Calculated properties

## FrScTe2 (P63/mmc)
r2SCAN+D3(BJ) results
lowest optical phonon at the zone centre (negative if imaginary): 31.67 cm⁻¹
mean electronic relative permittivity: 7.233
long-wavelength refractive index (mean over directions): 2.689

## rhombohedral scandium nitride (Sc2N) (R-3m, rhombohedral)
DFT (PBEsol) results
lowest optical phonon at the zone centre (negative if imaginary): 219.5 cm⁻¹
resistivity from phonons at 300 K (in the basal plane): 17.60 μΩ cm
resistivity from phonons at 300 K (along c): 77.70 μΩ cm
electron-phonon coupling constant λ: 0.309
electrons' mean free path at 300 K: 5.856 nm